According to LDA (VWN), a sheet of WMoTe4 in Pm (2 layers) has a DOS at the Fermi level of 0.190 states/eV per atom.